Calculated properties

Compound	System	Theory	Remark	Result
3-layer stack of BN in Ab Bc Ca stacking	sites lettered from the bottom, anions in capitals, in an applied vertical field D/ε0, positive upward, atoms held fixed, steps are vacuum above minus below, without the applied field's own drop	rev-vdW-DF2	not checked against measurements	potential step ΔV under a vertical field of -2 V/nm -981.3 mV; potential step ΔV under a vertical field of -1 V/nm -353.7 mV; potential step ΔV under a vertical field of -0.4 V/nm 22.8 mV; potential step ΔV under a vertical field of 0 V/nm 274.0 mV; potential step ΔV under a vertical field of 0.4 V/nm 525.3 mV; potential step ΔV under a vertical field of 1 V/nm 902.4 mV
stack of 3 WS2 monolayers arranged AbA, BcB, CaC from bottom to top	sites lettered from the bottom, anions in capitals, in an applied vertical field D/ε0, positive upward, atoms held fixed, steps are vacuum above minus below, without the applied field's own drop	r²SCAN+rVV10	not checked against measurements	potential step ΔV under a vertical field of -2 V/nm -3167.2 mV; potential step ΔV under a vertical field of -1 V/nm -1637.4 mV; potential step ΔV under a vertical field of -0.4 V/nm -719.8 mV; potential step ΔV under a vertical field of 0 V/nm -107.9 mV; potential step ΔV under a vertical field of 0.4 V/nm 503.9 mV; potential step ΔV under a vertical field of 1 V/nm 1421.5 mV
stack of 3 MoS2 monolayers arranged AbA, BcB, CaC from bottom to top	sites lettered from the bottom, anions in capitals, in an applied vertical field D/ε0, positive upward, atoms held fixed, steps are vacuum above minus below, without the applied field's own drop	HSE06 on r²SCAN+rVV10 geometries	not checked against measurements	potential step ΔV under a vertical field of -2 V/nm -3142.5 mV; potential step ΔV under a vertical field of 0 V/nm -101.0 mV; potential step ΔV under a vertical field of 2 V/nm 2940.2 mV